magnesium tin nitride in No. 33, (100) surface plane, film thickness 8.9 Å
functional: DFT-PBEsol
electron affinity χ: 4.49 eV

Nb3TeCl7 in No. 164
functional: r2SCAN+rVV10
electron effective mass m*: 4.53 mₑ

MgMnPd6 in No. 107, (100) surface plane, film thickness 9.7 Å
functional: DFT-HSE06
calculated VBM–CBM gap: 0.00 eV

Ce2YCd9 in Immm
functional: DFT (LDA)
DOS near E_F (about ±0.4 eV): 1.733 states/eV per atom
DOS spin polarization near E_F: 54.09 %
largest on-site spin moment: 0.766 Bohr magnetons

Mg3Y3Pd2Au in No. 189, (10-10) surface plane, film thickness 6.4 Å
functional: DFT-PBEsol
work function: 3.15 eV

RuAl3 in P42/mnm, (100) surface, 9.7 Å film
functional: TPSS
remark: doubtful: it includes the strain energy of another functional's geometry
surface energy per unit area: 2.20 J/m^2

FeSbSe in P21/c, (010) surface, 12.1 Å film
functional: r2SCAN+rVV10
VBM depth below vacuum: 4.83 eV

TaNbW4Mo10 in No. 123
functional: DFT-PBEsol
cell volume per atom: 15.6 Å3/atom

In3GaAl2P6 in No. 6, neutral phosphorus vacancy (VP) (site 5 of 6), 24-atom simulation cell, with respect to the elemental phases
functional: DFT-r2SCAN
defect formation enthalpy ΔH_f: 3.40 eV

Zn4S3Te in Amm2, neutral Te-on-S antisite (site 2 of 2), 32-atom cell, from the pure elements
functional: DFT-HSE06
defect formation enthalpy ΔH_f: 0.80 eV

Sn6S2SeTe3 in C2/m, (010) surface, 6.4 Å film
functional: DFT-PBEsol
surface energy per unit area: 0.52 J/m^2

NdTeCl in P4/nmm, (001) surface, 8.0 Å film
functional: DFT-HSE06
largest on-site spin moment: 2.872 Bohr magnetons

YCu3P2 in P-1, neutral Cu interstitial, 24-atom cell
functional: DFT-PBEsol
DOS near E_F (about ±0.4 eV): 0.255 states/eV per atom

InAl3P3Sb in No. 160, (11-20) surface plane, film thickness 4.1 Å
functional: DFT-HSE06
calculated VBM–CBM gap: 2.61 eV

YAgSe2 in No. 113, (100) surface plane, film thickness 13.2 Å
functional: DFT-HSE06
calculated lowest direct bandgap: 2.264 eV

A15 elemental iron, neutral vacancy (VFe) (12-fold site), simulation box of 32 atoms
functional: DFT-r2SCAN
average outward movement of the atoms coordinating the defect site: 0.002 Å
maximum host-atom displacement: 0.014 Å

Ba2LaFeO6 in No. 225
functional: DFT-PBEsol
remark: not the ground state
largest on-site spin moment: 2.316 Bohr magnetons

Na2CdSnTe4 in No. 82
functional: RS-DDH
calculated max. energy gap near E_F: 2.056 eV
calculated ε(lowest unoccupied) − ε(highest occupied): 2.056 eV

Sc3CoAl5 in No. 38, neutral aluminum vacancy (VAl) (6-fold site), 36-atom simulation cell, with respect to the elemental phases
functional: DFT-PBEsol
defect formation enthalpy ΔH_f: 2.10 eV

ScPdAuAg in No. 119, (100) surface plane, film thickness 8.0 Å
functional: DFT-r2SCAN
DOS near E_F (about ±0.2 eV): 0.708 states/eV per atom

hafnium dioxide in No. 137, (101) surface plane, film thickness 5.8 Å
functional: DFT (LDA)
electron affinity χ: 2.85 eV
expt.: HfO2 (phase not stated): electron affinity 2.5 eV

Ba2Sr4TiO8 in No. 139
functional: DFT-HSE06
formation energy: -2.84 eV per atom

La2MoO6 in No. 142, molybdenum-site sodium (NaMo), 1/4 substitution
functional: DFT-r2SCAN
net spin magnetic moment per cell: 5 Bohr magnetons
largest on-site spin moment: 0.877 Bohr magnetons

Co3Zn in No. 187, (11-20) surface plane, film thickness 7.5 Å
functional: DFT (LDA)
calculated VBM–CBM gap: 0.00 eV

RhPt2Ga2 in P-3m1, (10-11) surface, 8.8 Å film
functional: DFT-r2SCAN
DOS near E_F (about ±0.2 eV): 0.470 states/eV per atom

BaScAu in No. 129, (100) surface plane, film thickness 7.2 Å
functional: r2SCAN+D3(BJ)-ATM
work function: 2.55 eV

magnesium indium selenide in No. 227, neutral interstitial selenium (Se_i), simulation box of 28 atoms
functional: CAM-B3LYP
calculated max. energy gap near E_F: 3.564 eV
calculated ε(lowest unoccupied) − ε(highest occupied): 3.564 eV

Cu2PSe4 in I-42m, (101) surface, 4.8 Å film
functional: DFT-r2SCAN
DOS near E_F (about ±0.2 eV): 0.639 states/eV per atom

Fr2WBr6 in No. 225, (111) surface plane, film thickness 12.3 Å
functional: DFT-PBEsol
DOS near E_F (about ±0.2 eV): 1.363 states/eV per atom

Ca2TiIr3 in No. 194, titanium-site scandium (ScTi), 1/6 substitution
functional: DFT-PBEsol
substitution energy: 0.23 eV

Ba2MgAu6Si in No. 166, gold-site palladium (PdAu), 1/18 substitution
functional: DFT-PBEsol
DOS near E_F (about ±0.4 eV): 0.416 states/eV per atom

Zn6S5Se in No. 6, neutral zinc vacancy (VZn) (site 2 of 6), simulation box of 24 atoms
functional: r2SCAN+SOC
calculated max. energy gap near E_F: 2.434 eV
calculated ε(lowest unoccupied) − ε(highest occupied): 0.000 eV